First-principles data

amorphous Zr79Ti13Si8; DFT-r2SCAN (remark: a learned potential made the glass); material density: 6.153 g/cm³; average number of nearest neighbors per atom: 12.1; mean bond length: 3.131 Å; formation energy relative to the pure elements: -0.0405 eV atom⁻¹
amorphous La2O3-doped TiO2 (16.3 mol% La2O3); r2SCAN+rVV10 (remark: a learned potential made the glass); material density: 4.795 g/cm³; Young's modulus E: 109 GPa; mean cationic coordination number ⟨CN⟩: 6.28; mean bond length: 2.151 Å; formation energy relative to the pure elements: -3.49 eV atom⁻¹
a-Ga2O3-SnO2-ZnO (27.8 mol% ZnO and 26.6 mol% Ga2O3, balance SnO2); r2SCAN+rVV10 (remark: a learned potential made the glass); material density: 5.990 g/cm³; Young's modulus E: 125 GPa; mean cationic coordination number ⟨CN⟩: 5.09; mean bond length: 1.991 Å; formation energy relative to the pure elements: -1.83 eV atom⁻¹
a-As24Ge6Sb15Se55; a learned potential; mass density ρm: 4.535 g/cm³; total atomic number density: 32.50 atoms/nm³; average number of nearest neighbors per atom: 2.558
amorphous In31Ga27Si27Ge15 oxide; r2SCAN+rVV10 (remark: a learned potential made the glass); material density: 4.826 g/cm³; Young's modulus E: 95.6 GPa; mean cationic coordination number ⟨CN⟩: 4.74; mean bond length: 1.913 Å; formation energy relative to the pure elements: -2.17 eV atom⁻¹
a-GeO2-ZnO (30 mol% ZnO, balance GeO2); r2SCAN+rVV10 (remark: a learned potential made the glass); material density: 4.448 g/cm³; Young's modulus E: 63.6 GPa; mean cationic coordination number ⟨CN⟩: 4.28; mean bond length: 1.843 Å; formation energy relative to the pure elements: -1.69 eV atom⁻¹
a-La0.54Al0.46O1.5; r2SCAN+rVV10 (remark: a learned potential made the glass); material density: 5.093 g/cm³; Young's modulus E: 91.6 GPa; mean cationic coordination number ⟨CN⟩: 5.61; mean bond length: 2.249 Å; formation energy relative to the pure elements: -3.52 eV atom⁻¹
B26W74 metallic glass; DFT-r2SCAN (remark: a learned potential made the glass); material density: 16.87 g/cm³; average number of nearest neighbors per atom: 11.9; mean bond length: 2.694 Å; formation energy relative to the pure elements: 0.150 eV atom⁻¹
amorphous GeO2/Nb2O5-doped TiO2 (19 mol% GeO2 and 5.8 mol% Nb2O5); r2SCAN+rVV10 (remark: a learned potential made the glass); material density: 4.000 g/cm³; Young's modulus E: 98.1 GPa; mean cationic coordination number ⟨CN⟩: 5.30; mean bond length: 1.903 Å; formation energy relative to the pure elements: -2.94 eV atom⁻¹
amorphous Al2O3-doped ZrO2 (17.6 mol% Al2O3); r2SCAN+rVV10 (remark: a learned potential made the glass); material density: 4.936 g/cm³; Young's modulus E: 144 GPa; mean cationic coordination number ⟨CN⟩: 6.02; mean bond length: 2.057 Å; formation energy relative to the pure elements: -3.54 eV atom⁻¹
a-Ge47S9Si15Te29; r2SCAN+rVV10 (remark: a learned potential made the glass); material density: 4.776 g/cm³; Young's modulus E: 43.4 GPa; average number of nearest neighbors per atom: 3.23; mean bond length: 2.511 Å; formation energy relative to the pure elements: 0.0300 eV atom⁻¹
a-La2O3-Al2O3-HfO2-Sc2O3 (22.6 mol% Al2O3, 11.3 mol% HfO2 and 5.7 mol% Sc2O3, balance La2O3); r2SCAN+rVV10 (remark: a learned potential made the glass); material density: 5.776 g/cm³; Young's modulus E: 85.9 GPa; mean cationic coordination number ⟨CN⟩: 6.01; mean bond length: 2.323 Å; formation energy relative to the pure elements: -3.61 eV atom⁻¹
a-SnO2-Ga2O3-ZnO (23 mol% ZnO and 21.2 mol% Ga2O3, balance SnO2); r2SCAN+rVV10 (remark: a learned potential made the glass); material density: 6.074 g/cm³; Young's modulus E: 129 GPa; mean cationic coordination number ⟨CN⟩: 5.21; mean bond length: 2.004 Å; formation energy relative to the pure elements: -1.81 eV atom⁻¹
a-Al2O3-SiO2-P2O5 (41.9 mol% Al2O3 and 5.1 mol% P2O5, balance SiO2); r2SCAN+rVV10 (remark: a learned potential made the glass); material density: 2.608 g/cm³; Young's modulus E: 91.9 GPa; mean cationic coordination number ⟨CN⟩: 4.16; mean bond length: 1.711 Å; formation energy relative to the pure elements: -3.02 eV atom⁻¹
amorphous Sn51Zn25In24 oxide; r2SCAN+rVV10 (remark: a learned potential made the glass); material density: 6.535 g/cm³; Young's modulus E: 120 GPa; mean cationic coordination number ⟨CN⟩: 5.49; mean bond length: 2.078 Å; formation energy relative to the pure elements: -1.73 eV atom⁻¹
a-Hf0.95Ti0.05O2; r2SCAN+rVV10 (remark: a learned potential made the glass); material density: 9.252 g/cm³; Young's modulus E: 145 GPa; mean cationic coordination number ⟨CN⟩: 6.36; mean bond length: 2.102 Å; formation energy relative to the pure elements: -3.70 eV atom⁻¹
amorphous Co57B26Al17; DFT-r2SCAN (remark: a learned potential made the glass); material density: 6.960 g/cm³; average number of nearest neighbors per atom: 12.0; mean bond length: 2.403 Å; formation energy relative to the pure elements: -0.116 eV atom⁻¹
B12Co9Fe74Sc5 metallic glass; DFT-r2SCAN (remark: a learned potential made the glass); material density: 7.206 g/cm³; average number of nearest neighbors per atom: 12.4; mean bond length: 2.544 Å; formation energy relative to the pure elements: 0.0335 eV atom⁻¹
a-Al2O3-GeO2-TeO2 (19.2 mol% GeO2 and 13 mol% Al2O3, balance TeO2); r2SCAN+rVV10 (remark: a learned potential made the glass); material density: 4.842 g/cm³; Young's modulus E: 51.0 GPa; mean cationic coordination number ⟨CN⟩: 4.12; mean bond length: 1.871 Å; formation energy relative to the pure elements: -1.63 eV atom⁻¹
a-B0.56Al0.44OxNy (N/(N+O) = 0.19); r2SCAN+rVV10 (remark: a learned potential made the glass); material density: 2.551 g/cm³; Young's modulus E: 114 GPa; mean cationic coordination number ⟨CN⟩: 3.68; mean bond length: 1.631 Å; formation energy relative to the pure elements: -2.45 eV atom⁻¹
a-Nb2O5-Ga2O3-TeO2 (23.7 mol% Nb2O5 and 4.5 mol% Ga2O3, balance TeO2); r2SCAN+rVV10 (remark: a learned potential made the glass); material density: 5.036 g/cm³; Young's modulus E: 58.2 GPa; mean cationic coordination number ⟨CN⟩: 4.60; mean bond length: 1.949 Å; formation energy relative to the pure elements: -1.86 eV atom⁻¹
amorphous Al74La26 oxide; r2SCAN+rVV10 (remark: a learned potential made the glass); material density: 4.215 g/cm³; Young's modulus E: 115 GPa; mean cationic coordination number ⟨CN⟩: 5.18; mean bond length: 2.060 Å; formation energy relative to the pure elements: -3.38 eV atom⁻¹
amorphous Ta38Te62 oxide; r2SCAN+rVV10 (remark: a learned potential made the glass); material density: 6.317 g/cm³; Young's modulus E: 63.9 GPa; mean cationic coordination number ⟨CN⟩: 4.68; mean bond length: 1.961 Å; formation energy relative to the pure elements: -1.90 eV atom⁻¹
amorphous Ni76N18P6; DFT-r2SCAN (remark: a learned potential made the glass); material density: 7.893 g/cm³; average number of nearest neighbors per atom: 10.8; mean bond length: 2.407 Å; formation energy relative to the pure elements: 0.0276 eV atom⁻¹